Calculated properties

initially clean Co(0001) after adsorption of 28.5 H atoms per nm², removal of one surface atom as Co(g), A = 0.63 nm² per surface cell
functional: r2SCAN+rVV10
remark: not checked against measurements; a lower structure may exist; an upper bound
removal energy (at the easiest site found, with any ligands taken from the surface): 5.37 eV

amorphous In-Ga oxide (In:Ga = 2:1), O atom (bonded to 3 In at 2.08 to 2.18 Å), defect-free, quenched sample 7
functional: LAK on r2SCAN geometries
remark: such values missed their lab check; a learned potential made the glass
quadrupole coupling C_Q of ¹⁷O: 2.34 MHz

N vacancy plus H close to the interface between Al$_2$O$_3$ and the (0001) face of GaN, 6.2 Å deep in GaN, interface 2, N-face (000-1) GaN/Al$_2$O$_3$
functional: r2SCAN meta-GGA
remark: one site in one model; a metastable level in HSE06; the passivant doesn't stay bonded at the defect; the same calculation in HSE06 missed its lab check
transition level above valence band of GaN (+2/+1): 1.78 eV

melt-quenched amorphous InGaZnO$_4$ (quench rate 3 K/ps), Ga atom (bonded to 4 O; 3.79 Å from the defect) at interstitial H (charge +1; as a hydroxyl; nearest metals Ga at 2.5 Å, In at 2.7 Å, Ga at 2.9 Å, In at 3.1 Å and Zn at 3.1 Å)
functional: r2SCAN meta-GGA
remark: such values missed their lab check; a learned potential made the glass
quadrupole coupling C_Q of ⁷¹Ga: 17.8 MHz
field-gradient asymmetry η: 0.58

bilayer of HfSSe (S-Hf-Se from the bottom) on HfSSe (Se-Hf-S from the bottom) sliding from AcB CaB to AcB AbC stacking, site order: bottom to top, uppercase = anion
functional: rev-vdW-DF2
remark: not checked against measurements; sensitive to the choice of valence shells
energy of a shear domain wall (Frenkel-Kontorova model): 0.633 eV/nm
energy of a tensile domain wall (Frenkel-Kontorova model): 0.994 eV/nm
width of a tensile domain wall (Frenkel-Kontorova model): 7.29 nm

a-SiBCN containing 8 at.% H (Si$_{28}$B$_{24}$N$_{54}$C$_8$H$_{10}$ cell), reaction B-N + HBr → B-Br + H-N of one molecule with one B-N bond, averaged over 2 representative bonds
functional: PBE0-D3(BJ) on r2SCAN+rVV10 geometries
remark: barely checked against measurements; the glass is a bond-switching model; this glass's gap and easiest reactions may be those of defects; probably about 0.2 eV too low, to judge by coupled cluster on molecules; many such bonds gave no path; the molecule may have easier ways to react; at some sites the attacked bond doesn't fully break
transition-state energy (relative to the free gas and the empty glass): 2.02 eV
activation barrier (from the molecule's lowest state beside the bond): 1.51 eV

AlBr$_2$(CH$_3$CH(CH$_2$)CH$_3$) adsorbed on Al-terminated D0₂₃-ZrAl$_3$(110)
functional: RPBE//rev-vdW-DF2
remark: the same calculation in rev-vdW-DF2 missed its lab check on binding energies
harmonic free energy of adsorption at 10 Pa (200 °C): 0.42 eV
harmonic free energy of adsorption at 10 Pa (300 °C): 0.71 eV
harmonic free energy of adsorption at 10 Pa (400 °C): 0.99 eV

Al vacancy near the interface of Al$_{0.25}$Ga$_{0.75}$N strained in-plane to the GaN(0001) lattice, depth 4.2 Å in Al$_{0.25}$Ga$_{0.75}$N from interface 1, GaN Ga-face (0001) contacting Al$_{0.25}$Ga$_{0.75}$N, bonded to 4 N
functional: HSE06 hybrid DFT
remark: one site in one model; this method missed its lab check
isotropic N-14 hyperfine coupling of the atom with the most spin (charge state -1): 18.5 MHz

HfN [Fm-3m], Ge on N's site, rich limits set by the pure elements or spontaneous vacancies, ignoring other compounds
functional: PBEsol on r2SCAN geometries
remark: not checked against measurements
solution energy (Hf-rich, Ge from bulk Ge): 2.95 eV
solution energy (N-rich, Ge from bulk Ge): 4.85 eV

layered hexagonal AlN co-doped with 25 cat% Ca and 25 cat% Ge, held flat, stress-free, Al$_{24}$Ca$_{12}$Ge$_{12}$N$_{48}$ SQS supercell, one configuration
functional: GGA-PBEsol
remark: not checked against measurements
lattice constant a: 3.475 Å
lattice constant c: 4.416 Å

Si(100)-(2×1) with two Cl atoms per dimer, one at each end, surface Cl atom (bonded to Hf of the adsorbate; 2.5 Å above the adsorbate-free surface's top heavy atom) beside reacted Hf(MeCp)2Me(OMe) (split into C13H17ClHfO (with Cl from the slab, with no bond to the surface) and CH3 (on Si)), coverage = 0.42/nm2
functional: r2SCAN ΔSCF on r2SCAN+rVV10 geometries
remark: its lab check passed, but had no case like this; other products may be lower
core-level Cl 2p3/2 binding energy (from the vacuum level of the adsorbate-free surface, calibrated to one measured line): 203.15 eV

gaseous SiH3(NC4H8), name: (pyrrolidino)silane
functional: binary-encounter-Bethe (BEB) theory on G0W0 levels//ωB97X-D3(BJ)
remark: not checked against measurements
electron-impact ionization rate coefficient (Maxwellian electrons, kT = 2 eV): 4.3e-16 m³/s
electron-impact ionization rate coefficient (Maxwellian electrons, kT = 3 eV): 3.5e-15 m³/s
electron-impact ionization rate coefficient (Maxwellian electrons, kT = 5 eV): 2.3e-14 m³/s
electron-impact ionization rate coefficient (Maxwellian electrons, kT = 10 eV): 1.2e-13 m³/s